BaCaTiO4 (P21/c); DFT (r2SCAN); mass density: 4.28 g/cc; energy relative to the most stable decomposition products: 68 meV atom⁻¹; crystal binding energy relative to isolated atoms: 6.16 eV/atom
Ba2P2S6 (P21/c); DFT (r2SCAN); mass density: 3.32 g/cc; energy relative to the most stable decomposition products: -66 meV atom⁻¹; crystal binding energy relative to isolated atoms: 4.25 eV/atom